{"formula": "rutile TiO2 with 1 Ga for Ti and 1 interstitial Li in 8 formula units", "case": "lowest arrangement found, stress-free, space group P-1", "xc": "r2SCAN+rVV10", "remark": "not checked against measurements", "O contribution to the valence band maximum": 0.97, "titanium character of the conduction-band-edge states": 0.92, "oxygen character of the conduction-band-edge states": 0.07}